{"formula": "Ag on Nb's site in amorphous Ni60Nb40", "case": "mean over sites", "xc": "r²SCAN", "remark": "this method missed its lab check; a learned potential made the glass; only 2 sites gave a value; sites were chosen for an easy hop of the host's atom", "activation energy of the vacancy hop relative to Nb's own (barrier difference less binding) [eV]": -0.05}